Computed values

formula & case & functional & remark & quadrupole coupling C_Q of ¹⁷O [MHz] & field-gradient asymmetry η \\
\hline
amorphous InGaZnO4 of low density (5.53 g/cm³) & O atom (of a hydroxyl; neighbours Ga at 2.05 Å (which has 4 O), In at 2.30 Å (6 O), In at 2.39 Å (5 O); H at 0.987 Å; 0.99 Å from the defect) at an O vacancy holding two H (charge +2; as one H on metal and a hydroxyl; the missing O was bonded to 2 In, 1 Ga and 1 Zn; nearest metals Ga at 1.7 Å, Zn at 2.0 Å, In at 2.6 Å, In at 2.9 Å and Ga at 3.1 Å) & HSE06 on r2SCAN geometries & such values missed their lab check; a learned potential made the glass & -5.45 & 0.33 \\